{"formula": "Cu adatom on Mo(110)", "xc": "PBEsol", "remark": "the same calculation in r2SCAN+rVV10 missed its lab check on barriers", "ΔE_hop, easy direction [eV]": 0.268}
{"formula": "one Mo adatom on 4% biaxially tensile-strained free-standing monolayer 1H-MoS2 with two S vacancies, one on each face, as near as they can be", "xc": "r2SCAN+rVV10", "remark": "not checked against measurements; assumes that the spin changes freely; leaving the opening costs more", "through-plane migration barrier across the sheet from the landing site [eV]": 1.29, "energy barrier for passing through the monolayer from its lowest-energy site [eV]": 1.37}
{"formula": "gas-phase oxidative addition Rh(EtCp)(CO) + Si2H6 → Rh(EtCp)(SiH3)2(CO)", "xc": "ωB97X-D3(BJ)", "298 K reaction entropy at 1 bar [J/(mol K)]": -183.6, "zero-point energy difference (products minus reactants) [kJ/mol]": 13.4}
{"formula": "wurtzite AlN", "case": "point defect Ge_N, net spin 0 μB at charge +5 and 1 μB at charge +4", "xc": "HISS", "remark": "one charge is never the lowest (negative U); an unsure charge correction; this method missed its lab check", "ε(5+/4+) − E_v [eV]": 1.91, "E_c − ε(5+/4+) [eV]": 4.71}
{"formula": "aqueous cleavage of the Si-C bond of Si(OH)3-CH=CH2 (a cluster model of a low-k film, as made or after a plasma) by water", "case": "3 further explicit waters, in pure water, direct path with no adduct", "xc": "LC-ωPBE-D3(BJ)/SMD//B3LYP-D4", "remark": "this method missed its lab check", "Gibbs free energy of the reactant complex relative to the separated reactants at 25 °C [kJ/mol]": 17.5, "Gibbs energy of the transition state relative to the separated reactants (Si-O forms, Si-C breaks and 4 H transfers, 25 °C) [kJ/mol]": 166.9, "relative free energy of the product complex (PC) at 25 °C, with the sum of the isolated reactants set to zero [kJ/mol]": -72.6}
{"formula": "a-Si:H with 10 at.% H (H12Si108 model)", "case": "one H2O molecule", "xc": "PBE0-D3(BJ) on r2SCAN+rVV10 geometries", "remark": "not checked against measurements; a learned potential made the glass; for the intact gas, which may also react with the glass", "E(host + gas) − E(host) − E(free gas) at the most stable site (median of 5 cells) [eV]": -0.44}
{"formula": "amorphous InGaZnO4 of low density (4.75 g/cm³)", "case": "O atom (bonded to 2 Ga and 1 Zn; 3.48 Å from the defect) at interstitial H (charge +1; as a hydroxyl; nearest metals Ga at 2.3 Å, Ga at 2.6 Å, In at 2.7 Å, Ga at 2.9 Å and Ga at 3.1 Å)", "xc": "LAK on r2SCAN geometries", "remark": "such values missed their lab check; a learned potential made the glass; includes a lasting rearrangement of the glass", "¹⁷O C_Q [MHz]": 5.63}
{"formula": "gas-phase abstraction Mo(PhEt)2 + OH → Mo(cyclo[C(CHCH3)CHCHCHCHCH])(PhEt) + H2O", "case": "PhEt: ethylbenzene", "xc": "transition-state theory with Eckart tunneling on PBE0-D3(BJ)//ωB97X-D3(BJ)", "remark": "not checked against measurements; in ωB97M-V at 300 °C it's limited by collisions, so only an upper bound; overstated, as the saddle lies below the reactants", "log10(k_∞/cm³ molecule⁻¹ s⁻¹) at 100 °C": -9.3, "log10(k_∞/cm³ molecule⁻¹ s⁻¹) at 200 °C": -9.2, "log10(k_∞/cm³ molecule⁻¹ s⁻¹) at 300 °C": -9.2, "log10(k_∞/cm³ molecule⁻¹ s⁻¹) at 400 °C": -9.1}
{"formula": "single potassium adatom on suspended monolayer InSe without defects", "xc": "r2SCAN+rVV10", "remark": "not checked against measurements", "through-plane migration barrier across the sheet from the landing site [eV]": 2.66}
{"formula": "Hf(OH)3-NH2 in an aqueous medium", "case": "before any attack on the bond shown by the dash, its lowest tautomer has a proton moved", "xc": "B3LYP-D4/C-PCM", "length of the Hf–N bond to the leaving group [Å]": 2.302}
{"formula": "gas-phase dissociative ionization e⁻ + Co(MeCp)2 → Co(MeCp) + MeCp⁺ + 2 e⁻", "xc": "PBE0-D3(BJ)//ωB97X-D3(BJ)", "remark": "not checked against measurements; a ground state's spin is unsure", "thermochemical onset at 0 K [eV]": 11.49}
{"formula": "the reaction RuCl2(CO)3(g) + 2/3 SiH3CH3(g) → Ru(s) + 2/3 SiCl3CH3(g) + 3 CO(g) + H2(g)", "xc": "ωB97M-V with measured sublimation enthalpies", "remark": "this method missed its lab check", "ΔH_r at 298 K [eV]": -1.20}
{"formula": "Si0.5Ge0.5(100)-(2×1), with one H on each dimer atom", "case": "BCl3 adsorbed, 1.22 nm² cell, gas at 10 Pa", "xc": "transition-state theory on ωB97M-V//r2SCAN+rVV10", "remark": "not checked against measurements; one random arrangement of the alloy", "log10(equilibrium coverage) of the molecularly adsorbed species at 250 °C, as a fraction of sites and with reactions neglected": -8.6}
{"formula": "gas-phase dissociation Ta(OMe)3⁺ → Ta(OMe)2⁺ + OCH3", "xc": "ωB97M-V//ωB97X-D3(BJ)", "remark": "not checked against measurements; a ground state's spin is unsure", "E_diss at 0 K [eV]": 5.61}
{"formula": "Ti-doped Σ3 (112)[1-10] symmetric tilt grain boundary of fcc Cu", "case": "substituting for Cu, 1.6 solute atoms per nm²", "xc": "r2SCAN + Landauer transport", "remark": "this method missed its lab check on pure metals' clean boundaries; may not be converged", "solute-induced increase in specific grain boundary resistance [fΩ m²]": 0.287, "specific resistance (resistance × area) [fΩ m²]": 0.392, "mean electron reflectivity [%]": 30.6, "area-normalised Landauer conductance, G/A [×10¹⁵ S/m²]": 0.7816}
{"formula": "the gas-phase reaction Al(N(CH3)2)2(Me-amd) → Al(N(CH3)2)(Me-amd) + N(CH3)2", "case": "Me-amd: N,N'-dimethylacetamidinate", "xc": "rev-vdW-DF2//PBE0-D3(BJ)", "remark": "not checked against measurements", "298 K enthalpy of reaction [kJ/mol]": 366.0}